DFT results

When the reaction Ga-O-H* + LaCp3 → Ga-O-La(C5H5)2* + CpH (next cycle's ligand exchange; following O-H* + GaMe3 → O-GaMe2* + CH4 and then O-GaMe2* + H2O → O-GaMe(OH)* + CH4 and then O-GaMe(OH)* + H2O → O-Ga(OH)2* + CH4; the grafted Ga is bonded to one O and one OH of the surface) on hydroxylated α-cristobalite SiO2(101) (single silanols, 4.9 OH/nm²) (1.63 nm² cell) is calculated with r²SCAN+rVV10 (remark: this method missed its lab check on barriers; the reference surface relaxed to a lower form; the starting fragment isn't quite the equation's), the ΔE‡ relative to the adsorbed reactants is 0.51 eV, the E_TS relative to the separated reactants is -1.01 eV, the reverse barrier from the adsorbed products is 0.66 eV and the overall activation energy (maximum energy increase from any state to any later state, including desorption) is 0.90 eV.